Compound	Symmetry	Case	Method	Result
LaAuGe	P6$_{3}$mc	neutral N interstitial defect (N$_{i}$), 24-atom cell	GGA-PBEsol	density of electronic states g(E) within roughly 0.4 eV on either side of the Fermi level 0.250 states/eV per atom
cuprostibite (Cu$_{2}$Sb)	-	Pb on the Sb site (Pb$_{Sb}$), 1 in 8	GGA-PBEsol	density of electronic states g(E) within roughly 0.4 eV on either side of the Fermi level 0.291 states/eV per atom
PtNiSi$_{2}$	Pmn2$_{1}$	Fe on the Ni site (Fe$_{Ni}$), 12.5% Fe	GGA-PBE	density of electronic states g(E) within roughly 0.4 eV on either side of the Fermi level 0.296 states/eV per atom
TiRuO$_{4}$	P$\bar{4}$2$_{1}$m	N on the O site (N$_{O}$) (next to 1 Ru and 2 Ti), 12.5% N	SCAN	density of electronic states g(E) within roughly 0.4 eV on either side of the Fermi level 0.487 states/eV per atom
PtNi$_{7}$	C2/m	-	r²SCAN	density of electronic states g(E) within roughly 0.4 eV on either side of the Fermi level 1.081 states/eV per atom; degree of spin polarisation around E$_{F}$ -71.59 %; largest on-site spin moment 0.853 μ_B
ordered Ga$_{0.5}$Al$_{0.5}$P$_{0.5}$Sb$_{0.5}$	R3m	Sn on the Ga site (Sn$_{Ga}$), 1 in 7	GGA-PBE	density of electronic states g(E) within roughly 0.4 eV on either side of the Fermi level 0.147 states/eV per atom
Nb	Im$\bar{3}$m	Mn at a substitutional site (Mn$_{Nb}$), 12.5% Mn	DFT-LDA	density of electronic states g(E) within roughly 0.4 eV on either side of the Fermi level 1.102 states/eV per atom
W$_{2}$MoGe$_{2}$Si$_{4}$	Imm2	As on the Si site (As$_{Si}$) (next to 4 Ge, 1 Mo, 1 Si and 4 W), 1 in 12	r²SCAN+SOC	density of electronic states g(E) within roughly 0.4 eV on either side of the Fermi level 0.166 states/eV per atom
Cs2TeSeO8	I-4m2	-	PBE+D3(BJ)	density of electronic states g(E) within roughly 0.4 eV on either side of the Fermi level 0.816 states/eV per atom
Ta$_{2}$C	P$\bar{3}$1m	-	GGA-PBEsol	density of electronic states g(E) within roughly 0.4 eV on either side of the Fermi level 0.388 states/eV per atom
PtSeTe	Cm	S on the Se site (S$_{Se}$) (site 2 of 3), 1 in 9	GGA-PBEsol	density of electronic states g(E) within roughly 0.4 eV on either side of the Fermi level 0.360 states/eV per atom
fcc Ag	-	-	PW91	density of electronic states g(E) within roughly 0.4 eV on either side of the Fermi level 0.276 states/eV per atom